Calculations on the (10-10) surface of Zn3Si2GeN6 (P31m) (14.0 Å film) with r2SCAN+D3(BJ) (remark: doubtful: it includes the strain energy of another functional's geometry) yield a surface energy of 1.48 J/m2.

With DFT-PBEsol, we obtain for a (001) slab of rock-salt vanadium(IV) carbide (Fm3̄m, cubic) (film thickness 4.1 Å) a surface energy of 1.67 J/m2. When VC (Fm-3m) is measured, the mean surface energy is 1.35 J/m².

With MS2, we obtain for a (101̄1) slab of CdI2-type nickel ditelluride (film thickness 11.1 Å) (remark: doubtful: it includes the strain energy of another functional's geometry) a surface energy of 0.49 J/m2.

With DFT (r2SCAN), we obtain for a (100) slab of orthorhombic GeSiO₄ (Cmmm, orthorhombic) (film thickness 15.3 Å) a surface energy of 1.38 J/m2.

With DFT-PBEsol, we obtain for a (100) slab of AuCd-type PtMo (film thickness 11.3 Å) (remark: doubtful: it includes the strain energy of another functional's geometry) a surface energy of 2.83 J/m2.

Calculations on a (010) slab of orthorhombic CaLiN (Pnma, orthorhombic) (film thickness 7.3 Å) with MACE-MPA-0 (machine-learned potential) yield a surface energy of 0.97 J/m2.

Calculations on a (101̄0) slab of rhombohedral ZrHf (R3̄m, rhombohedral) (film thickness 5.4 Å) with PET-OMAD-S (machine-learned potential) yield a surface energy of 1.63 J/m2.

With r2SCAN+D3(BJ), we obtain for a (110) slab of half-Heusler SnAuLu (film thickness 4.6 Å) (remark: doubtful: it includes the strain energy of another functional's geometry) a surface energy of 1.44 J/m2.

With SevenNet-0 (machine-learned potential), we obtain for a (101̄0) slab of hexagonal In₂Sr (P6₃/mmc, hexagonal) (film thickness 8.7 Å) a surface energy of 0.66 J/m2.

Calculations on a (112̄0) slab of trigonal lanthanum yttrium sulfide (LaYS₃) (P3m1, trigonal) (film thickness 9.0 Å) with SCAN (remark: doubtful: it includes the strain energy of another functional's geometry) yield a surface energy of 0.65 J/m2.

With r2SCAN+D3(BJ)-ATM, we obtain for a (112̄0) slab of rhombohedral AlSc₃N₄ (R3̄m, rhombohedral) (film thickness 4.6 Å) a surface energy of 3.41 J/m2.

With SevenNet-0 (machine-learned potential), we obtain for a (010) slab of monoclinic Al₃Ag (C2/m, monoclinic) (film thickness 4.4 Å) a surface energy of 0.78 J/m2.

With PW91, we obtain for a (112̄0) slab of trigonal In₃PAs₂ (P3m1, trigonal) (film thickness 8.5 Å) (remark: doubtful: it includes the strain energy of another functional's geometry) a surface energy of 0.48 J/m2.

With DFT-PBE, we obtain for the (110) surface of AlFe2Si (Fm-3m) (7.9 Å film) (remark: doubtful: it includes the strain energy of another functional's geometry) a surface energy of 2.20 J/m2.

With DFT (LDA), we obtain for a (101̄0) slab of hexagonal PbAgY (P6̄2m, hexagonal) (film thickness 6.5 Å) (remark: doubtful: it includes the strain energy of another functional's geometry) a surface energy of 1.42 J/m2.

Calculations on a (100) slab of orthorhombic FeNi (Pmmn, orthorhombic) (film thickness 7.5 Å) with DFT (r2SCAN) (remark: doubtful: it includes the strain energy of another functional's geometry) yield a surface energy of 2.41 J/m2.

With DFT (r2SCAN), we obtain for a (112̄0) slab of trigonal AlIn₂P₂Sb (P3̄m1, trigonal) (film thickness 7.6 Å) a surface energy of 0.30 J/m2.

Calculations on a (110) slab of fcc metallic silver (film thickness 5.7 Å) with CHGNet 0.3.0 (machine-learned potential) yield a surface energy of 0.63 J/m2. As measured, Ag (Fm-3m) has a mean surface energy of 1.14 J/m².

Calculations on a (101̄0) slab of hexagonal Cu₃Mg₂Si (P6₃/mmc, hexagonal) (film thickness 4.3 Å) with AM05 (remark: doubtful: it includes the strain energy of another functional's geometry) yield a surface energy of 1.59 J/m2.

With DFT-PBE, we obtain for a (111) slab of cubic platinum disulphide (PtS₂) (Pa3̄, cubic) (film thickness 10.1 Å) (remark: doubtful: it includes the strain energy of another functional's geometry) a surface energy of 0.25 J/m2.

With DFT-PBEsol, we obtain for a (001) slab of tetragonal lithium nitride hydride (Li₄NH) (I4₁/a, tetragonal) (film thickness 12.3 Å) a surface energy of 0.88 J/m2.

With DFT (r2SCAN), we obtain for a (101̄0) slab of wurtzite mercury(II) sulfide (P6₃mc, hexagonal) (film thickness 14.4 Å) a surface energy of 0.21 J/m2.

Calculations on a (110) slab of tetragonal AlCo₂Nb (P4/mmm, tetragonal) (film thickness 7.9 Å) with DFT-PBE yield a surface energy of 2.31 J/m2.

With RPBE, we obtain for a (100) slab of monoclinic Pd₂GeSi (P2₁, monoclinic) (film thickness 4.9 Å) (remark: doubtful: it includes the strain energy of another functional's geometry) a surface energy of 0.35 J/m2.